amorphous Ga-Zn oxide (Ga:Zn = 1:5), Zn atom (neighbours O at 1.92, 1.98 and 2.02 Å; H at 1.72 Å; nearest metal Ga at 2.96 Å; 1.72 Å from the defect) at an O vacancy holding one H (charge 0; as H on metal; the missing O was bonded to 1 Ga and 3 Zn; nearest metals Ga at 1.7 Å, Zn at 2.0 Å, Zn at 2.0 Å, Zn at 2.2 Å and Zn at 3.1 Å); HSE06 on r2SCAN geometries (remark: not checked against measurements; a learned potential made the glass; the isotropic part lacks core polarization; this form is never the stable one in HSE06); A_iso(⁶⁷Zn) 9.8 MHz; smallest-magnitude principal value of the ⁶⁷Zn hyperfine tensor 8.1 MHz; intermediate-magnitude principal value of the ⁶⁷Zn hyperfine tensor 8.9 MHz; principal ⁶⁷Zn HFCC (largest in magnitude) 12.4 MHz
amorphous mixed oxide of indium, gallium and zinc in the atomic proportions 2:1:3, Zn atom (bonded to 5 O at 1.91 to 2.45 Å), defect-free, quenched sample 2; LAK on r2SCAN geometries (remark: such values missed their lab check; a learned potential made the glass); C_Q (e²qQ/h) of ⁶⁷Zn -22.7 MHz
aqueous [Zn(C3H3O4)(H2O)5]⁺ ion, octahedral, singlet, ligand bound by 1 carboxyl O, protonated at carboxyl O; ligand, in any protonation state: malonate; ωB97M-V/SMD//B3LYP-D4 with no outer waters; net atomic charge of zinc from intrinsic atomic orbitals 1.56 e; intrinsic atomic orbital charge on the malonate ligand -0.75 e; IAO group charge averaged over the water ligands 0.04 e; maximum hydrogen IAO charge 0.434 e
gaseous RhMe, name: methylrhodium; ωB97M-V//ωB97X-D3(BJ) (remark: a ground state's spin is unsure); proportion of Rh 5s character in the vertically ionised molecular orbital 37 %; proportion of C 2p character in the vertically ionised molecular orbital 32 %; proportion of Rh 4d character in the vertically ionised molecular orbital 26 %; RMS radius of the vertically ionized orbital 1.6 angstrom
low-density amorphous InGaZnO4 (5.24 g/cm³), O atom (of those within 4 Å) whose 1s level changes most at an O vacancy holding one H (charge -1; with two electrons trapped on metals); r²SCAN (remark: such values missed their lab check; a learned potential made the glass; some sites may ionize in a larger cell; some sites include a lasting rearrangement of the glass; most sites are probably less stable than at charge +1); average magnitude of C_Q = e²qQ/h for ¹⁷O over the 3 sites with a bonding environment of 1 In and 2 Ga 4.31 MHz; size of the quadrupole coupling C_Q of ¹⁷O (mean over the 4 sites where it's bonded to 1 In, 1 Ga and 1 Zn) 4.76 MHz
cyclo[C(CH2CH3)(SiCl3)CHCHCHCH] on Si-terminated IrSi(011) (axes b < a < c); rev-vdW-DF2 (remark: this method missed its lab check on binding energies); harmonic Gibbs free energy of adsorption at 10 Pa and 200 °C -0.30 eV; harmonic Gibbs free energy of adsorption at 10 Pa and 300 °C 0.03 eV; harmonic Gibbs free energy of adsorption at 10 Pa and 400 °C 0.36 eV
4H-silicon carbide, complex formed by a substitutional boron impurity at the silicon site and interstitial carbon (B_Si–C_i), 4H polytype, charge 0, Cs symmetry; PBEsol at r2SCAN's lattice; shortest B–C bond length at the defect 1.467 angstrom
dissociative ionization of gas-phase MoHF4 by electron impact to give MoF4⁺ + H + 2e⁻; ωB97M-V//ωB97X-D3(BJ) (remark: not checked against measurements); thermochemical threshold at 0 K 11.30 eV
gas-phase reaction Hf(NHtBu)4 → Hf(NHtBu)3 + NHtBu; ωB97M-V//PBE0-D3(BJ) (remark: not checked against measurements); bond strength as the dissociation enthalpy at T = 298 K 423.7 kJ mol⁻¹; ΔG (298 K, 1 bar) 363 kJ mol⁻¹; ΔG (500 K, 1 bar) 319 kJ mol⁻¹; ΔG (700 K, 1 bar) 275 kJ mol⁻¹
the gas-phase reaction SnHBr3 → SnHBr2 + Br; ωB97M-V//PBE0-D3(BJ); bond strength as the dissociation enthalpy at T = 298 K 299.0 kJ mol⁻¹; ΔG (298 K, 1 bar) 255 kJ mol⁻¹; ΔG (500 K, 1 bar) 225 kJ mol⁻¹; ΔG (700 K, 1 bar) 194 kJ mol⁻¹
gaseous CuFCl⁺, triplet, cation of: chlorofluorocopper; ωB97M-V//ωB97X-D3(BJ) (remark: the singlet is spin-contaminated, so the true gap is probably about twice this; a ground state's spin is unsure); electronic energy of the singlet state with respect to the triplet state 0.02 eV
amorphous SiO2 surface bearing 4.1 OH groups per nm², reaction [C7H17NO2Si]H* + Ru(EtCp)2 → [C7H17NO2Si]Ru(EtCp)* + EtCpH (Ru(EtCp)2 = bis(ethylcyclopentadienyl)ruthenium) at a full inhibitor layer of (3-aminopropyl)triethoxysilane (bound by APTES + H* → SiC7H18NO2* + C2H6O; 1.4 per nm²), less one molecule per cell,, 1.45 nm² cell, gas at 10 Pa; transition-state theory on ωB97M-V//r2SCAN+rVV10 (remark: not checked against measurements; an unconfirmed saddle; one patch of a glass that a learned potential made; the slab has a lower form; with estimated vibrations); decadic logarithm of the rate coefficient in s⁻¹ for reaction out of the adsorbed state at 250 °C -22.2